compound	symmetry	functional	result
TiSi2O6	C2	HSE	calculated minimum direct band gap 6.30 eV
AgAl$_3$As$_2$Se$_2$	P$\bar{4}$m2	r²SCAN	volumetric mass density 4.34 g cm⁻³; formation energy with respect to competing phases 19 meV/atom; cohesive energy E$_c$ 3.72 eV per atom
BaAg$_2$Te$_2$	Pnma	DD-RSH-CAM with spin-orbit coupling	calculated DD-RSH-CAM minimum direct gap minus fundamental gap 0.00 eV
Zn$_3$AlAsS$_3$	R3m	r²SCAN	formation energy from the elements -0.88 eV per atom